First-principles data

the reaction Rh(cyclo[CH2CH2CHCHCH2CHCHCH])(acac)* → Rh(acac)* + cyclo[CH2CH2CHCHCH2CHCHCH]* on Rh(100) (acac: acetylacetonate) was studied in RPBE//rev-vdW-DF2 (remark: this method puts whole depositions too far uphill), where its reaction energy relative to isolated adsorbed species, without coadsorbate interactions equals -0.29 eV.

In on Zn's site in ZnTe (F-43m) (charge +1, no free-carrier scattering) was studied in r2SCAN + T-matrix and Boltzmann transport (remark: this method missed its lab check on dopants that give free carriers; the defect's scattering is probably a little low; the change in the bonds probably reaches beyond the atoms calculated), where its lattice thermal conductivity κ<sub>L</sub> (300 K, 1e17 defects/cm³) equals 18.1 W/(m K), its lattice thermal conductivity at room temperature for a defect concentration of 1 × 10¹⁸ cm⁻³ equals 18.1 W/(m K), its lattice thermal conductivity κ<sub>l</sub> (300 K, 1e19 defects/cm³) equals 17.8 W/(m K), its lattice thermal conductivity at room temperature for a defect concentration of 1 × 10²⁰ cm⁻³ equals 15.9 W/(m K) and its lattice thermal conductivity κ<sub>L</sub> (300 K, 1e21 defects/cm³) equals 9.18 W/(m K).

Within r2SCAN ΔSCF on r2SCAN+rVV10 geometries, an O atom (in a molecule with no bond to the surface; bonded to C and Si; one of 3 alike) of intact adsorbed Si(nPr)(OMe)3 on NH<sub>2</sub>- and NH-covered beta-phase Si<sub>3</sub>N<sub>4</sub>(0001) (6.0 and 6.0 per nm², respectively) (surface coverage 0.67 nm⁻²) (remark: its lab check passed, but had no case like this) is found to have a binding energy E<sub>b</sub> of the oxygen 1s level with respect to the vacuum level of the surface without adsorbates (calibrated to one measured line) of 537.40 eV.

Within rev-vdW-DF2, a bilayer of GaSe-type GaInS2 (S-Ga-In-S from the bottom) on SnSe2 in AbC BaaB stacking (site letters run upward, cations lowercase and anions uppercase, layers constrained to equal in-plane lattice constants) (remark: not checked against measurements; sensitive to the choice of valence shells) is found to have an energy relative to AbC AccA stacking of -0.19 meV per unit cell and an interlayer distance between facing atomic planes of 3.055 Å.

Within harmonic transition-state theory on r2SCAN+rVV10//rev-vdW-DF2, Cl elimination from adsorbed SiHCl<sub>3</sub> to adsorbed SiHCl<sub>2</sub> on Si-terminated NiSi<sub>2</sub>(111) already carrying 8.7 Cl/nm² (1.15 nm² surface supercell) (remark: the same calculation in rev-vdW-DF2 missed its lab check on clean surfaces' barriers; the surface itself rearranges; the barrier may be too high, as the path starts above the reactants' lowest state; the layer rearranges into a higher form than its reference, and a lower one may exist) is found to have a decadic logarithm of the forward rate coefficient in s⁻¹ at 200 °C of -22.1, a decadic logarithm of the forward rate coefficient in s⁻¹ at 300 °C of -16.2 and a decadic logarithm of the forward rate coefficient in s⁻¹ at 400 °C of -12.1.

Within r²SCAN, an O atom (bonded to 1 In, 1 Ga and 2 Zn at 2.00 to 2.15 Å) in amorphous phase of In-Ga-Zn-O with 1:1:4 cation stoichiometry (quenched structure 6, no defects) (remark: such values missed their lab check; a learned potential made the glass) is found to have a ¹⁷O quadrupole coupling constant (C_Q) of 2.25 MHz and an asymmetry parameter η of the electric field gradient tensor of 0.67.

Within r2SCAN+rVV10, a C atom (bonded to 2 F, and to 2 Cu of the surface) of intact adsorbed CF2 on clean Cu(111) surface (surface coverage 1.14 nm⁻²) is found to have an internuclear distance of the carbon-fluorine bond of 1.34 Å, a d(C–Cu_surf) of 1.99 Å and a Δz above the uppermost heavy atom of the adsorbate-free surface of 1.6 Å.

An O atom (bonded to C, and to 2 Zn of the surface) of intact adsorbed hexafluoroacetylacetone (enol) on hydroxylated wurtzite ZnO(0001) surface with 5.6 OH per nm² in bridge sites (surface coverage 0.92 nm⁻²) was studied in HSE06 ΔSCF on r2SCAN+rVV10 geometries (remark: its lab check passed, but had no case like this; the slab has an unscreened polarization field; the slab's own field lowers the top's lines by roughly 0.2 eV against the substrate's; a bond of the surface opens), where its binding energy E<sub>b</sub> of the oxygen 1s level with respect to the vacuum level of the surface without adsorbates (calibrated to one measured line) equals 534.39 eV and its O 1s BE shift from the substrate signal equals 1.28 eV.

Within r2SCAN+rVV10, the etch step Br2(g) → 2 Br (each on 1 Ga) (Br2 breaking its Br-Br bond) on bare (110)-oriented GaSb substrate (1.58 nm² supercell) is found to have a Δμ<sub>z</sub> per cell (surface with adsorbed products − initial surface, z pointing out of the surface) of -0.47 e Å.

An ordered monolayer of the phosphonic acid C6H7O3P (R-PO(OH)2 → RPO3H* + ½ H2, R = phenyl) on bare CoSi2(111), ending in a Si-Co-Si trilayer (4.1 molecules per nm², 2 per cell) was studied in rev-vdW-DF2 (remark: a proton has passed between the heads, so the equation gives their average form; includes a rearrangement of the surface), where its average number of bonds formed with the substrate equals 2 per molecule and its average O(molecule)–Si(surface) bond distance equals 1.82 Å.

Within r²SCAN, the polar Pca2₁ phase of HfO<sub>2</sub> with 6.25 cat.% Mg and 12.5 cat.% Nb (fully relaxed, single Hf<sub>26</sub>Nb<sub>4</sub>Mg<sub>2</sub>O<sub>64</sub> SQS) (remark: not checked against measurements) is found to have a K<sub>VRH</sub> of 194 GPa and a shear modulus (Voigt–Reuss–Hill average) of 107 GPa.

Within r2SCAN+rVV10, the band of the bend of OH bonded to Ga and In (the 2nd highest in wavenumber of 4 such; one mode per cell) at the reacting site before the step O-H* + MoO2Cl2 → O-MoO2Cl* + HCl on a-InGaZnO<sub>4</sub> (6.9 OH/nm²) (1.2 nm² supercell) (remark: such values missed their lab check in r2SCAN+rVV10; one small patch, and a learned potential made the glass) is found to have a harmonic frequency of 947 1/cm and a harmonic band position after H → D exchange of 714 1/cm.

Within r²SCAN, H_i in a-InGaSnZnO (In:Ga:Sn:Zn = 2:1:1:2) (E<sub>F</sub> − E<sub>CBM</sub> = 0, Δμ = 0 with respect to ½H<sub>2</sub>) (remark: a learned potential made the glass; the activation energy is too high, to judge by measurements on In-Ga-Zn oxides) is found to have a standard deviation among samples of the sum E<sub>f</sub>(most stable site) + long-range E<sub>m</sub>, charge +1 of 0.13 eV.

the gas-phase protolysis BCl2NH2 + NH3 → BCl(NH2)2 + HCl was studied in ωB97X-D3(BJ), where its length of the newly formed B–N bond in the first product equals 1.41 Å, its MBO of the newly formed B–N bond in product 1 equals 1.45, its partial atomic charge (Hirshfeld) on B in product 1 equals 0.19 e, its H–Cl internuclear separation for the new bond in the second-listed product equals 1.28 Å and its BO_Mayer(H–Cl) of the new bond in product 2 equals 0.99.

A P atom occupying an In lattice site in Al<sub>3</sub>InAs<sub>4</sub> (P-43m) (atomically ordered alloy) was studied in r2SCAN with HSE06 band edges, where its zero-phonon energy for hole capture at a centre of charge 0 equals 1.20 eV, its lattice reorganization energy λ (h⁺ capture, initial q = 0) equals 0.15 eV, its mean phonon energy ħω for hole capture at q = 0 equals 31 meV, its HR factor S, lower limit (h⁺ capture, charge state 0) equals 4.8, its classical activation barrier to radiationless hole capture at a centre of charge 0 equals 1.86 eV and its emission linewidth at room temperature for hole capture by the 0 charge state equals 0.22 eV.

H_i in the interfacial region of Al<sub>2</sub>O<sub>3</sub> on Si(001) (7.9 Å into the Si from interface 2, lower (001) face of Si against Al<sub>2</sub>O<sub>3</sub>, bonded to 2 Si at charge +1 and to 1 Si at charge -1) was studied in HSE06 (remark: one site in one model; its depth differs with its charge), where its shortest interatomic distance from the H atom to a bonded neighbour, Si, charge state +1 equals 1.594 Å and its IAO partial charge on H (charge state +1) equals -0.13 e.

Within HISS, hydrogen interstitial in a-SnO<sub>2</sub> (remark: a learned potential made the glass; not checked against measurements) is found to have a σ(E<sub>m</sub>,min) over sites, proton hop to another O, q = +1 of 0.35 eV.

Within HSE06 on r2SCAN geometries, an O atom (bonded to 4 In at 2.11 to 2.25 Å) in In<sub>2</sub>O<sub>3</sub> with an amorphous structure (quenched structure 6, no defects) (remark: such values missed their lab check; a learned potential made the glass) is found to have a ¹⁷O quadrupole coupling constant (C_Q) of 2.25 MHz.

the gas-phase abstraction Rh(MeCp)(chd) + NH2 → Rh(cyclo[C(CH2)CHCHCHCH])(chd) + NH3 (chd: 1,3-cyclohexadiene) was studied in transition-state theory with Eckart tunneling on PBE0-D3(BJ)//ωB97X-D3(BJ) (remark: not checked against measurements), where its log10 of the bimolecular rate constant in cm³/(molecule·s) at 100 °C (high-pressure limit) equals -14.6, its log10 of the bimolecular rate constant in cm³/(molecule·s) at 200 °C (high-pressure limit) equals -14.5, its log10 of the bimolecular rate constant in cm³/(molecule·s) at 300 °C (high-pressure limit) equals -14.3 and its log10 of the bimolecular rate constant in cm³/(molecule·s) at 400 °C (high-pressure limit) equals -14.2.

a Ga dangling bond (backed by three N) near the interface of HfO2 on GaN(0001) (0.7 Å into the GaN from interface 1, the Ga face, (0001), of GaN against HfO2, total charge 0, reaction: Ga• + NH3 → Ga-NH2 + H) was studied in HSE06 (remark: one path at one site in one model; the released atom ends up bonded, not free; an end point may not be fully relaxed; may include a change elsewhere in the stack; the products have a lower arrangement; the end differs between HSE06 and r2SCAN; not checked against measurements), where its relative energy of the final state (zero: separated neutral dangling bond and NH<sub>3</sub> gas molecule) equals 0.07 eV.

Within r²SCAN, an O atom (bonded to 1 In and 3 Zn; 3.03 Å from the defect) at an O vacancy holding two H (charge +2; as one H on metal and a hydroxyl; the missing O was bonded to 4 Zn; nearest metals Zn at 1.9 Å, Zn at 1.9 Å, Zn at 2.0 Å, Zn at 2.0 Å and Ga at 3.6 Å) in amorphous In-Ga-Zn oxide (In:Ga:Zn = 5:1:6) (remark: such values missed their lab check; a learned potential made the glass) is found to have a ¹⁷O quadrupole coupling constant (C_Q) of 1.84 MHz and an asymmetry parameter η of the electric field gradient tensor of 0.64.

Si<sub>3</sub>H<sub>8</sub>* → SiH<sub>3</sub>SiHSiH<sub>3</sub>* + H* on Cl-precovered, Si-terminated NbSi<sub>2</sub>(10-12) (9.1 Cl/nm²) (1.53 nm² surface supercell) was studied in rev-vdW-DF2 (remark: this method missed its lab check on clean surfaces' barriers; the layer has a lower arrangement that the search missed; the barrier may be too high, as the path starts above the reactants' lowest state; the surface itself rearranges; the layer rearranges into a higher form than its reference, and a lower one may exist; the search may have missed a lower arrangement of the layer; may include a further rebuilding of the surface; it binds differently on the clean surface), where its transition-state energy relative to that on the clean surface, both referenced to the gas phase equals 2.96 eV.

Within PBE0-D3(BJ)//ωB97X-D3(BJ), gaseous Hf(O)H2 (name: dihydridooxohafnium) is found to have an EA_adiab of 1.46 eV.

Within RPBE, Ta substituting for Al at the coincidence interface of RuAl(110) with Ti-terminated TiN(111) (1 solute per 1.64 nm², 13:21 surface unit cell match, twist angle 11.3°, TiN strain 1.7% and -1.2%) (remark: the same calculation in r2SCAN missed its lab check; an idealized interface, with no sites tried inside the TiN; the conductor would break within itself first) is found to have a Δ(2γ_int) per solute atom in the Rice-Wang model, solute on the RuAl fracture surface (negative = embrittling) of -0.11 eV.

Within HSE06, the Ca–F complex (Ca<sub>Hf</sub>–F<sub>O</sub>) in monoclinic HfO<sub>2</sub> (charge 0, spin 1/2, on the O site with 3 Hf at a mean 2.08 Å, about C1 symmetry, nucleus: F with 2 Hf at 2.09 to 2.22 Å and 1 Ca at 2.23 Å, part of the defect, 2.94 Å from the atom with the most spin) (remark: this charge is never the stable one; in a test radical the isotropic part was over 25% off the all-electron value) is found to have a principal fluorine-19 hyperfine coupling closest to zero of -2.72 MHz, an intermediate-magnitude principal value of the ¹⁹F hyperfine tensor of -2.93 MHz, a principal value of A(¹⁹F) with the largest magnitude of 6.32 MHz and an A<sub>FC</sub>^core(¹⁹F) of -0.72 MHz.

An O atom (bonded to 3 Ga; 2.88 Å from the defect) at interstitial H (charge +1; as a hydroxyl; nearest metals Ga at 2.3 Å, Ga at 2.4 Å, Ga at 2.5 Å, Ga at 2.6 Å and Ga at 3.4 Å) in amorphous Ga-Zn oxide (Ga:Zn = 5:1) was studied in r²SCAN (remark: such values missed their lab check; a learned potential made the glass; includes a lasting rearrangement of the glass), where its ¹⁷O quadrupole coupling constant (C_Q) equals 6.52 MHz and its asymmetry parameter η of the electric field gradient tensor equals 0.31.

Within r2SCAN+rVV10, a 6-atom Nb cluster on Pt(111) (lowest heaped or upright form) (remark: the program warned about an electronic state) is found to have a minimum Nb-Nb interatomic distance in the cluster of 2.49 Å, a shortest bond length to surface Pt of 2.47 Å, a cluster net charge from Bader analysis of 4.11 e, a μ<sub>spin</sub>(cluster), Hirshfeld of 1.1 Bohr magnetons and a cluster–substrate binding energy excluding the relaxation of the detached cluster (positive = bound) of 22.08 eV.

The Be–vacancy complex (Be<sub>Al</sub>–Vac<sub>N</sub>) in wurtzite AlN (P6<sub>3</sub>mc) (charge +1, spin 1/2, about Cs symmetry, nucleus: N with 4 Al at 1.83 to 1.93 Å, 3.13 Å from the atom with the most spin, mean of 2 alike) was studied in HSE06, where its principal component of A(¹⁴N) with the smallest absolute value equals 3.69 MHz, its intermediate-magnitude principal value of the ¹⁴N hyperfine tensor equals 3.73 MHz, its A(¹⁴N) principal value (largest in magnitude) equals 7.82 MHz and its core-polarization contribution to the ¹⁴N isotropic hyperfine coupling constant equals -1.20 MHz.

the gas-phase ligand exchange MnCp2 + AlH3 → MnHCp + AlH2Cp was studied in ωB97M-V//ωB97X-D3(BJ) (remark: not checked against measurements; a ground state's spin is unsure), where its 298 K reaction enthalpy equals 30.9 kJ/mol, its ΔG<sub>rxn</sub> (100 °C, 1 bar) equals 23.3 kJ/mol, its ΔG<sub>rxn</sub> (200 °C, 1 bar) equals 20.1 kJ/mol, its ΔG<sub>rxn</sub> (300 °C, 1 bar) equals 16.8 kJ/mol and its ΔG<sub>rxn</sub> (400 °C, 1 bar) equals 13.3 kJ/mol.

Si on Ga's site next to interstitial H in zinc-blende GaP (F-43m) (charge +1, spin 1/2, about C3v symmetry, nucleus: P with 1 H at 1.62 Å and 3 Ga at 2.34 Å, with the most spin) was studied in DD-PBE0 on HSE06 geometries (remark: this charge is never the stable one; the isotropic part lacks core polarization), where its ³¹P Fermi contact hyperfine constant equals 271 MHz and its anisotropic part of the ³¹P hyperfine tensor, (A∥ − a<sub>iso</sub>)/2 equals 153 MHz.

The Ga–vacancy complex (Ga<sub>Hf</sub>–Vac<sub>O</sub>) in ZrHfO<sub>4</sub> (Pc) (polar orthorhombic phase, Hf and Zr in alternate (001) planes, charge -2, spin 1/2, on the O site with 2 Hf and 1 Zr at a mean 2.11 Å, about C1 symmetry, nucleus: Hf with 6 O at 2.03 to 2.33 Å, 3.3 Å from the atom with the most spin) was studied in r2SCAN on HSE06 geometries, where its ∫(ρ↑ − ρ↓) dV over the atom's Voronoi cell equals 0.101 electrons.

The etch step (*Si)Si(OH)3 + H2O(g) + H2O(g) → *SiH + H2O(g) + Si(OH)4(g) (H2O breaking the last Si-Si back bond, with a second H2O as the proton's relay; once the site has reacted with 2 H2O) on H-covered Si(110) with one adatom bound to each topmost Si (1.25 nm² supercell) was studied in r2SCAN+rVV10 (remark: this method missed its lab check on barriers; a lower path may exist; in some methods the barrier is that of a needless saddle; may include the relief of strain in an etched pit; the relay never takes the proton), where its reverse barrier from an intermediate equals 3.60 eV.